FeCo2Ni2Al3 (Pn-3m)
functional: DFT (r2SCAN)
max. atomic moment: 3.14 Bohr magnetons
magnetic polarization J: 0.86 T
Fermi-level spin polarization magnitude: 38 %
energy gain of the FM state over the most stable alternative spin configuration: 71 meV per magnetic atom

TmMn6Ga6 (Amm2)
functional: DFT (r2SCAN)
remark: 4f moments left out
magnetic moment per atom: 0.00 μB/atom

CaRu2Si2 (I4/mmm)
functional: DFT (PBE)
magnetic moment per atom: 0.00 μB/atom

CsRuNb2S3 (Pm)
functional: r2SCAN+rVV10
magnetic moment per atom: 0.00 μB/atom

MgBe2O3 (Cmc21)
functional: r2SCAN0
ΔEf: -2.97 eV per atom

LiTaNbO5(OH) (P1)
functional: r2SCAN+rVV10
computed minimum direct band gap: 3.57 eV

BaTa2O3(AsO4)2 (R-3m)
functional: DFT (r2SCAN)
ΔEf: -2.44 eV per atom

CsNaV2O6 (I4/mmm)
functional: DFT (r2SCAN)
modulus of rigidity (G): 12.5 GPa
Young's modulus (Y): 33 GPa

CdSnSeBr2 (Cmcm), gap: G0W0, wavelength: 589, thickness: 500
functional: r2SCAN+rVV10 with independent particles and G0W0's gap, at 589 nm
index of refraction at λ = 589 nm (if hν is below the direct bandgap): 2.54
Δn at 589 nm (for hν < direct Eg): 0.091

TaNiB (P-62m)
functional: DFT (r2SCAN)
volume per atom: 10.9 Å3/atom

Ca3Al2O6 (I4/mmm)
functional: DFT (r2SCAN)
ρ: 3.56 g/cm^3
ΔE vs. competing phases: 41 meV atom⁻¹
cohesive energy per atom: 6.02 eV per atom
experiment: Ca3Al2O6 (Pa-3): density = 3.029 g/cm³ (298 K)

RbGeSi2As3 (Cmc21)
functional: DFT (r2SCAN)
magnetic moment per atom: 0.00 μB/atom

Mn2FeCl6 (P2/m)
functional: r2SCAN+U+rVV10
ρ: 3.21 g/cm^3
ΔE vs. competing phases: 14 meV atom⁻¹

RbAuSe (Cmcm)
functional: DFT (r2SCAN)
ρ: 6.07 g/cm^3
ΔE vs. competing phases: -53 meV atom⁻¹
cohesive energy per atom: 3.09 eV per atom

CrGeO3 (P21/c)
functional: r2SCAN+U
magnetic moment per atom: 0.00 μB/atom

Li2Eu2Be3F12 (P213)
functional: DFT (r2SCAN)
ρ: 4.45 g/cm^3
ΔE vs. competing phases: 104 meV atom⁻¹
cohesive energy per atom: 5.10 eV per atom